gaseous methyltrioxorhenium (ReO3Me), Re atom (bonded to 3 O and C), gas phase, single molecule; r2SCAN ΔSCF on r2SCAN+rVV10 geometries (remark: its lab check passed, but lacked some of these elements; its calibration, in a metal, may not carry over; less sure for a transition metal in a compound); Re 4f7/2 BE (vs. E_vac, one-point calibration to experiment): 52.90 eV